FeCo2Ni9 (No. 123) (at 4 GPa) was studied in r²SCAN, where its lattice constant a equals 3.459 Å, its lattice constant c equals 10.55 Å, its density equals 9.239 g/cm³ and its mean distance to the nearest neighbour equals 2.446 Å. Within GGA-PBEsol, La4ZnPdN4 (Cmmm) is found to have a formation energy of -1.16 eV/atom. Within HSE06+D3(BJ), Zr4S5Se2Te (No. 156) (at 2 GPa) is found to have a calculated band gap of 0.00 eV. MnIrZn4 (No. 12) was studied in PET-OMat-S (machine-learned potential), where its volume equals 14.1 Å³/atom. CsNa2Bi (No. 166) was studied in PET-OMat-S (machine-learned potential) (remark: without LO-TO splitting), where its highest zone-center phonon equals 164 cm-1. Within r²SCAN, VTi2Si3C6 (No. 156) (uniaxial strain ∥ [11-20]: -1%) is found to have a mean transverse strain of 0.236 %. Within r2SCAN+D3(BJ), ZrSn2S6 (No. 164) is found to have a density of 4.208 g/cm³, a mean distance to the nearest neighbour of 2.567 Å, a lattice constant a of 3.663 Å, a lattice constant c of 17.69 Å and a mean distance from the S site to its 3 nearest neighbours of 2.567 Å. CoPd2CuSn4 (No. 156) was studied in PET-OMat-S (machine-learned potential), where its lowest optical phonon at the zone centre (negative if imaginary) equals 65.73 cm⁻¹. YbSbO4 (No. 141) was studied in PET-OMat-S (machine-learned potential), where its lowest optical phonon at the zone centre (negative if imaginary) equals 83.34 cm⁻¹. Within GGA-PBEsol, HgInAs (No. 12) (uniaxial strain ∥ [001]: -1.2%) is found to have a lattice constant a of 5.840 Å, a lattice constant b of 5.723 Å, a lattice constant c of 8.757 Å, a density of 9.260 g/cm³, a mean distance to the nearest neighbour of 2.783 Å and a shortest distance from As to its first shell of neighbours of 2.630 Å. TiWCSi (No. 160) (biaxial ε_∥ = -2.4%, (0001) plane) was studied in r²SCAN, where its volume equals 12.8 Å³/atom. Within MS2, ordered In0.75Ga0.25Sn (No. 65) is found to have a calculated band gap of 0.00 eV.